DFT results

[r2SCAN+rVV10] Si-rich a-SiN:H with 13 at.% H (Si52N56H16 model), one H2O molecule, at the bottleneck of one simulation cell, in a ring of 8 Si and 6 N, centered 1.73 Å from the nearest atom of the unperturbed glass, shortest contact H–H 1.19 Å (remark: not checked against measurements; the glass is a bond-switching model; for the intact gas, which may also react with the glass): bottleneck energy of the easiest permeation path through the glass, relative to the permeant in vacuum = 4.20 eV, Ea for diffusion (highest transition state on the easiest route through the glass vs. the most stable site) = 4.82 eV, ZPE-corrected minus uncorrected permeation barrier = 0.08 eV
[r2SCAN on r2SCAN+rVV10 geometries] hydrogenated amorphous carbon (a-C:H) with 36% H (modelled as C96H54), one NH3 molecule (remark: not checked against measurements; the glass is a bond-switching model; for the intact gas, which may also react with the glass): median Ea for permeation (highest transition state on the easiest route through the glass vs. the free gas, n = 5 cells) = 1.81 eV, migration barrier from the lowest-energy site to the highest saddle point on the most favorable path through the glass, median across 5 simulation cells = 1.88 eV
[r2SCAN on r2SCAN+rVV10 geometries] low-density SiO2 glass, one H2O molecule, at the migration bottleneck of one glass model, centred 3.04 Å from the nearest atom before gas insertion, tightest contact 2.51 Å from guest H to host O (remark: not checked against measurements; the glass is a bond-switching model; one of the path's saddles is unconfirmed, so the barrier may be too low; a lower path may be missing): bottleneck energy of the easiest permeation path through the glass, relative to the permeant in vacuum = -0.17 eV, Ea for diffusion (highest transition state on the easiest route through the glass vs. the most stable site) = 0.22 eV
[rev-vdW-DF2 on r2SCAN+rVV10 geometries] amorphous AlN, one Ar atom (remark: not checked against measurements; a learned potential made the glass; in some cells a lower path may be missing, or one of the path's saddles is unconfirmed, so the barrier may be too low): median Ea for permeation (highest transition state on the easiest route through the glass vs. the free gas, n = 5 cells) = 7.36 eV
[r2SCAN+rVV10] Si28B24N54C8H10 model of amorphous SiBCN with 8 at.% hydrogen, one Kr atom, at one cell's bottleneck, in a ring of 5 Si, 2 B, 2 C and 5 N atoms, centred 1.85 Å from the nearest atom of the undisturbed glass, closest contact Kr to B 2.52 Å (remark: not checked against measurements; the glass is a bond-switching model): bottleneck energy of the easiest permeation path through the glass, relative to the permeant in vacuum = 2.01 eV, Ea for diffusion (highest transition state on the easiest route through the glass vs. the most stable site) = 2.42 eV, ZPE-corrected minus uncorrected permeation barrier = 0.02 eV
[rev-vdW-DF2 on r2SCAN+rVV10 geometries] amorphous sp²-bonded BN, one NH3 molecule (remark: not checked against measurements; the glass is a bond-switching model; for the intact gas, which may also react with the glass; in some cells a lower path may be missing, or the barrier is only a lower bound for its path, or one of the path's saddles is unconfirmed, so the barrier may be too low): median Ea for permeation (highest transition state on the easiest route through the glass vs. the free gas, n = 5 cells) = 2.34 eV
[PBE0-D3(BJ) on r2SCAN+rVV10 geometries] HfO2 (amorphous), one Ar atom, single-cell bottleneck in a ring containing 4 hafnium and 4 oxygen atoms, center-to-nearest-atom distance 2.03 Å in the pristine glass, closest approach 2.41 Å between Ar and O (remark: not checked against measurements; a learned potential made the glass; bonds of the glass change; a lower path may be missing): bottleneck energy of the easiest permeation path through the glass, relative to the permeant in vacuum = 4.24 eV, Ea for diffusion (highest transition state on the easiest route through the glass vs. the most stable site) = 2.75 eV
[r2SCAN on r2SCAN+rVV10 geometries] organosilicate glass (SiCOH) with CH2 as a quarter of its bridges (modelled as Si32C16O48H32), one Xe atom (remark: not checked against measurements; the glass is a bond-switching model): median Ea for permeation (highest transition state on the easiest route through the glass vs. the free gas, n = 5 cells) = 1.81 eV, migration barrier from the lowest-energy site to the highest saddle point on the most favorable path through the glass, median across 5 simulation cells = 1.66 eV
[PBE0-D3(BJ) on r2SCAN+rVV10 geometries] Si40C44H60 model of a-SiC:H at 42 at% H, one triplet O2 molecule, at the diffusion-path bottleneck for a single cell, surrounding ring of 9 Si and 9 C, nearest atom of the undisturbed glass 1.55 Å from the centre, closest gas–glass pair O–H at 1.79 Å (remark: not checked against measurements; the glass is a bond-switching model; the search can miss sites where the gas takes an electron or reacts): bottleneck energy of the easiest permeation path through the glass, relative to the permeant in vacuum = 1.67 eV, Ea for diffusion (highest transition state on the easiest route through the glass vs. the most stable site) = 1.92 eV
[r2SCAN on r2SCAN+rVV10 geometries] H-free a-SiO_xC_y with 9 at.% C (cell composition Si42C10O64), one CH4 molecule, single-cell bottleneck in a ring containing 10 silicon, 1 carbon and 9 oxygen atoms, center-to-nearest-atom distance 2.34 Å in the pristine glass, closest approach 2.04 Å between H and O (remark: not checked against measurements; the glass is a bond-switching model): bottleneck energy of the easiest permeation path through the glass, relative to the permeant in vacuum = 1.44 eV, Ea for diffusion (highest transition state on the easiest route through the glass vs. the most stable site) = 1.54 eV
[r2SCAN+rVV10] amorphous hydrogenated silicon carbonitride (a-SiCN:H) containing 39 at.% hydrogen (Si36N22C28H54 model), one Ar atom, at the migration bottleneck of one glass model, centred 2.05 Å from the nearest atom before gas insertion, tightest contact 2.21 Å from guest Ar to host H (remark: not checked against measurements; the glass is a bond-switching model): bottleneck energy of the easiest permeation path through the glass, relative to the permeant in vacuum = 0.60 eV, Ea for diffusion (highest transition state on the easiest route through the glass vs. the most stable site) = 0.75 eV, ZPE-corrected minus uncorrected permeation barrier = 0.02 eV
[r2SCAN+rVV10] Si4O5N2 (amorphous), one CO2 molecule, single-cell bottleneck in a ring containing 8 silicon, 3 nitrogen and 5 oxygen atoms, center-to-nearest-atom distance 1.88 Å in the pristine glass, closest approach 2.39 Å between C and O (remark: not checked against measurements; a learned potential made the glass; for the intact gas, which may also react with the glass): bottleneck energy of the easiest permeation path through the glass, relative to the permeant in vacuum = 1.01 eV, Ea for diffusion (highest transition state on the easiest route through the glass vs. the most stable site) = 1.37 eV, ZPE-corrected minus uncorrected permeation barrier = 0.05 eV
[rev-vdW-DF2 on r2SCAN+rVV10 geometries] amorphous hydrogenated silicon carbonitride (a-SiCN:H) containing 21 at.% hydrogen (Si46N32C26H28 model), one CO2 molecule, one cell's bottleneck, ring composition 10 Si, 6 C, 4 N, center 1.66 Å from the nearest unperturbed host atom, shortest guest–host distance 2.18 Å (O–H) (remark: not checked against measurements; the glass is a bond-switching model; for the intact gas, which may also react with the glass): bottleneck energy of the easiest permeation path through the glass, relative to the permeant in vacuum = 0.53 eV, Ea for diffusion (highest transition state on the easiest route through the glass vs. the most stable site) = 0.88 eV
[r2SCAN+rVV10] organosilicate glass (SiCOH) with two methyl groups to three Si (modelled as Si27C18O45H54), one HCl molecule, at one cell's bottleneck, centred 1.64 Å from the nearest atom of the undisturbed glass, closest contact H to O 1.78 Å (remark: not checked against measurements; the glass is a bond-switching model; what the saddle joins is unconfirmed; one of the path's saddles is unconfirmed, so the barrier may be too low; a lower path may be missing; the top is approximate, as no saddle converged): bottleneck energy of the easiest permeation path through the glass, relative to the permeant in vacuum = 0.11 eV, Ea for diffusion (highest transition state on the easiest route through the glass vs. the most stable site) = 0.64 eV, ZPE-corrected minus uncorrected permeation barrier = 0.06 eV
[PBE0-D3(BJ) on r2SCAN+rVV10 geometries] Si32P4O74 supercell representing PSG with Si/P = 8, one CO molecule, single-cell bottleneck in a ring containing 8 silicon and 8 oxygen atoms, center-to-nearest-atom distance 1.76 Å in the pristine glass, closest approach 2.41 Å between C and O (remark: not checked against measurements; the glass is a bond-switching model): bottleneck energy of the easiest permeation path through the glass, relative to the permeant in vacuum = 1.18 eV, Ea for diffusion (highest transition state on the easiest route through the glass vs. the most stable site) = 1.47 eV
[r2SCAN on r2SCAN+rVV10 geometries] borophosphosilicate glass with three B and two P to 14 Si (modelled as Si28B6P4O75), one N2 molecule, at one cell's bottleneck, in a ring of 9 Si, 2 B and 11 O atoms, centred 1.99 Å from the nearest atom of the undisturbed glass, closest contact N to B 2.56 Å (remark: not checked against measurements; the glass is a bond-switching model): bottleneck energy of the easiest permeation path through the glass, relative to the permeant in vacuum = 1.19 eV, Ea for diffusion (highest transition state on the easiest route through the glass vs. the most stable site) = 1.19 eV
[rev-vdW-DF2 on r2SCAN+rVV10 geometries] amorphous HfSiO4, one Kr atom, at one cell's bottleneck, in a ring of 3 Hf, 4 Si and 7 O atoms, centred 1.94 Å from the nearest atom of the undisturbed glass, closest contact Kr to O 2.53 Å (remark: not checked against measurements; a learned potential made the glass; bonds of the glass change): bottleneck energy of the easiest permeation path through the glass, relative to the permeant in vacuum = 2.79 eV, Ea for diffusion (highest transition state on the easiest route through the glass vs. the most stable site) = 2.45 eV
[rev-vdW-DF2 on r2SCAN+rVV10 geometries] amorphous SiOCN with 11% H (modelled as Si40O40N18C10H14), one NH3 molecule (remark: not checked against measurements; the glass is a bond-switching model): median Ea for permeation (highest transition state on the easiest route through the glass vs. the free gas, n = 5 cells) = 0.53 eV, migration barrier from the lowest-energy site to the highest saddle point on the most favorable path through the glass, median across 5 simulation cells = 1.25 eV
[PBE0-D3(BJ) on r2SCAN+rVV10 geometries] Si22C22O33H66 supercell representing low-k OSG (SiCOH) with one terminal methyl per Si, one Xe atom, at the migration bottleneck of one glass model, centred 1.88 Å from the nearest atom before gas insertion, tightest contact 2.90 Å from guest Xe to host H (remark: not checked against measurements; the glass is a bond-switching model; what the saddle joins is unconfirmed; the barrier is only a lower bound for its path; one of the path's saddles is unconfirmed, so the barrier may be too low): bottleneck energy of the easiest permeation path through the glass, relative to the permeant in vacuum = 0.43 eV, Ea for diffusion (highest transition state on the easiest route through the glass vs. the most stable site) = 0.59 eV
[r2SCAN+rVV10] Nb2O5 (amorphous), one Ar atom, single-cell bottleneck in a ring containing 5 niobium and 5 oxygen atoms, center-to-nearest-atom distance 1.91 Å in the pristine glass, closest approach 2.48 Å between Ar and O (remark: not checked against measurements; a learned potential made the glass; bonds of the glass change): bottleneck energy of the easiest permeation path through the glass, relative to the permeant in vacuum = 2.82 eV, Ea for diffusion (highest transition state on the easiest route through the glass vs. the most stable site) = 2.77 eV, ZPE-corrected minus uncorrected permeation barrier = 0.03 eV
[r2SCAN+rVV10] organosilicate glass (SiCOH) with one methyl group to three Si (modelled as Si30C10O55H30), one CO molecule, at one cell's bottleneck, centred 0.71 Å from the nearest atom of the undisturbed glass, closest contact C to H 2.41 Å (remark: not checked against measurements; the glass is a bond-switching model; the gas only turns or shifts at the saddle; a lower path may be missing): bottleneck energy of the easiest permeation path through the glass, relative to the permeant in vacuum = 0.45 eV, Ea for diffusion (highest transition state on the easiest route through the glass vs. the most stable site) = 0.70 eV, ZPE-corrected minus uncorrected permeation barrier = 0.03 eV
[rev-vdW-DF2 on r2SCAN+rVV10 geometries] amorphous Si40O70 cell representing SiOₓ at x = 1.75, one Ar atom, single-cell bottleneck in a ring containing 7 silicon and 6 oxygen atoms, center-to-nearest-atom distance 2.44 Å in the pristine glass, closest approach 2.71 Å between Ar and O (remark: not checked against measurements; the glass is a bond-switching model): bottleneck energy of the easiest permeation path through the glass, relative to the permeant in vacuum = 0.71 eV, Ea for diffusion (highest transition state on the easiest route through the glass vs. the most stable site) = 0.94 eV
[r2SCAN+rVV10] amorphous InGaZnO4, one He atom (remark: not checked against measurements; a learned potential made the glass; in some cells the energy may include a settling of the glass): median Ea for permeation (highest transition state on the easiest route through the glass vs. the free gas, n = 5 cells) = 1.58 eV, E_perm incl. ZPE (top of easiest path through the glass vs. free gas, median of 5 cells) = 1.65 eV, migration barrier from the lowest-energy site to the highest saddle point on the most favorable path through the glass, median across 5 simulation cells = 1.34 eV, ZPE-corrected diffusion barrier (highest point on the lowest-barrier path through the glass, relative to the most stable site, median of 5 cells) = 1.37 eV
[r2SCAN on r2SCAN+rVV10 geometries] a-SiO2 (1 OH per 6 Si, Si36O75H6 supercell), one Ne atom (remark: not checked against measurements; the glass is a bond-switching model; in some cells the top is approximate, as no saddle converged): median Ea for permeation (highest transition state on the easiest route through the glass vs. the free gas, n = 5 cells) = 0.40 eV, migration barrier from the lowest-energy site to the highest saddle point on the most favorable path through the glass, median across 5 simulation cells = 0.48 eV